DFT results

H-terminated Si(111) (apart from the reaction site), band of the Si-H stretch of SiH bonded to two Cl and Si (one mode per cell) at the reacting site after the step SiH2Cl2(g) → SiHCl2* + H* (at two neighbouring top atoms (bare Si and bare Si)), 1.2 nm² cell / PBEsol (remark: the product may have lower forms) / vibrational frequency in the harmonic approximation: 2147 cm-1
amorphous SiO₂ with 4.1 OH/nm², band of the bend of CH bonded to two C (the 5th highest in wavenumber of 6 such; one mode per cell) at the reacting site after the step O-H* + SiPh(OMe)3 → O-SiPh(OMe)2* + MeOH, 1.5 nm² cell / PBEsol (remark: such values missed their lab check in r2SCAN+rVV10; one small patch, and a learned potential made the glass; the product may have lower forms) / vibrational frequency in the harmonic approximation: 911 cm-1